We ran r2SCAN+rVV10 on NaGaSb4 (space group Pnma) and found that its magnetization M is 0.00 μ_B/atom. We ran r2SCAN on wurtzite-derived magnesium germanium nitride and found that its lattice thermal conductivity along the most conductive direction at 300 K (BTE, r2SCAN) is 67.64 W m⁻¹ K⁻¹. When Te3S (space group P3121) (temperature: 600, bands: hse06, carriers: electrons, doping: 19) is calculated with perturbation theory (r2SCAN), the clamped-ion permittivity ε∞ used for AMSET transport calculations is 17.4. When PdSnS (space group P213) (temperature: 600, bands: hse06, carriers: holes, doping: 19) is calculated with AMSET without the carriers' screening of phonons (r2SCAN's bands fitted to HSE06's, with spin-orbit coupling), the relative contribution of polar optical phonons to hole scattering in the pure crystal at 600 K is 83 %, the hole POP scattering rate at 600 K (undoped crystal) is 29.1 per ps and the Seebeck coefficient calculated with AMSET at 600 K and a hole concentration of 10¹⁹ cm⁻³ is 291 uV/K. When RaThAuHgPb2 (space group P3m1) is calculated with r2SCAN, the mass density is 10.92 g/cm³, the formation energy with respect to competing phases is 21 meV/atom, the cohesive energy is 3.38 eV atom⁻¹ and the Fermi-level density of states is 0.35 per eV per atom. When Cd3InAsS3 (11-20) (space group P3m1) is calculated with r2SCAN+rVV10, the surface energy per unit area is 0.55 J/m^2. When ordered Sn0.25Si0.75 (space group I-42d) (temperature: 300) is calculated with Boltzmann equation in PET-MAD, on a structure that the potential relaxed and DFT didn't, the average phonon thermal conductivity at 300 K from Boltzmann transport with an ML potential is 40.30 W m⁻¹ K⁻¹, the highest principal lattice thermal conductivity at 300 K from the Peierls–Boltzmann equation with a machine-learned force field is 41.42 W m⁻¹ K⁻¹, the κL along the lowest-κ direction at 300 K (MLIP, BTE) is 38.06 W m⁻¹ K⁻¹, the MLIP-based Boltzmann-transport lattice thermal conductivity anisotropy (highest/lowest direction) at 300 K is 1.09, the average isotopically pure lattice thermal conductivity at 300 K (BTE, machine-learning potential) is 42.80 W m⁻¹ K⁻¹ and the mean ratio of phonon linewidth to phonon frequency at 300 K from the Boltzmann equation with MLIP force constants is 0.42 %. When LaBiFe2O6 (space group R3) is calculated with r2SCAN+U, at 0 K, by one route, the Ps is 57.0 μC/cm².